Calculated properties

Compound & Space group & Theory & Remark & Maximum magnetic moment on an individual atom [Bohr magnetons] & Saturation magnetization [T] & Absolute spin polarisation at the Fermi level [%] & E(lowest non-FM order) − E(FM) [meV per magnetic atom] \\
\hline
ZrBr & P3m1 & r2SCAN+rVV10 & the magnetic order is undecided & 0.09 & 0.02 & 24 & 3 \\